Mg2NF(001) slab (space group I41/amd), film 10.0 angstroms in thickness by DFT (r2SCAN) → VBM depth below vacuum 4.24 eV
Hf2CN4 (space group P-3m1), (10-11) surface, 14.2 Å film by HISS+SOC → VBM depth below vacuum 6.64 eV
AgNa2Cl3(110) slab (space group I4/mmm), film 11.1 angstroms in thickness by DFT (r2SCAN) → VBM depth below vacuum 5.55 eV
Sn2SrTe3(110) slab (space group Pmc21), film 8.0 angstroms in thickness by hybrid DFT (HSE06) → VBM depth below vacuum 4.69 eV
Si3CSn2(010) slab (space group Cm), film 3.8 angstroms in thickness by r²SCAN+SOC → VBM depth below vacuum 4.95 eV
SrSiAs2 (space group I-42d), (110) surface, 12.6 Å film by N12-SX → VBM depth below vacuum 4.22 eV
SnPb3S4(010) slab (space group P21/m), film 10.3 angstroms in thickness by DFT (PBEsol) → VBM depth below vacuum 4.34 eV
B3N2P(100) slab (space group I-4m2), film 8.3 angstroms in thickness by DFT (r2SCAN) → VBM depth below vacuum 4.67 eV
Tl2Cu2HfSe4 (space group C2/m), (010) surface, 5.8 Å film by DFT (r2SCAN) → VBM depth below vacuum 4.52 eV
AlGaAsSb(11-20) slab (space group R3m), film 6.3 angstroms in thickness by hybrid DFT (HSE06) → VBM depth below vacuum 5.38 eV
ZnHg2STe2(11-20) slab (space group P3m1), film 6.5 angstroms in thickness by DFT (PBEsol) → VBM depth below vacuum 5.28 eV
AlGa4As5(100) slab (space group I-4), film 13.5 angstroms in thickness by DFT (PBEsol) → VBM depth below vacuum 4.53 eV
CdV2Br6 (space group C2/m), sheet, thickness of 2 layers by rVV10 (remark: not the ground state) → VBM depth below vacuum 4.87 eV
BeSiSb2(110) slab (space group I-42d), film 8.2 angstroms in thickness by hybrid DFT (HSE06) → VBM depth below vacuum 5.09 eV
HgBeS2(010) slab (space group Pmn21), film 7.6 angstroms in thickness by HISS → VBM depth below vacuum 6.25 eV
GaInSSe(100) slab (space group Pmn21), film 7.8 angstroms in thickness by DFT-LDA → VBM depth below vacuum 5.72 eV
Na2Tl3Br5 (space group C2/m), (100) surface, 12.7 Å film by HSE03 → VBM depth below vacuum 6.19 eV
ZnO2(001) slab (space group Pa-3), film 9.8 angstroms in thickness by hybrid DFT (HSE06) → VBM depth below vacuum 6.13 eV
Al2PAs(100) slab (space group Pmn21), film 3.9 angstroms in thickness by DFT-LDA → VBM depth below vacuum 6.00 eV
KCNS(010) slab (space group Pbcm), film 13.1 angstroms in thickness by vdW-DF-C09 → VBM depth below vacuum 5.78 eV
ZnCd2Se3, (110) film, approximately 8 Å in thickness, {21-30}-oriented in the parent hexagonal frame, tellurium in place of the outermost selenium by DFT (r2SCAN) → VBM depth below vacuum 5.92 eV
HfPt3Se8 (space group C2/m), sheet, 1 layer by r²SCAN+D3(BJ) → VBM depth below vacuum 5.57 eV
AsP5, sheet by DFT (PBEsol) (remark: doubtful) → VBM depth below vacuum 4.84 eV
Ga2SeS (space group R3m), sheet, layer count 1 by DFT-LDA (remark: doubtful) → VBM depth below vacuum 6.15 eV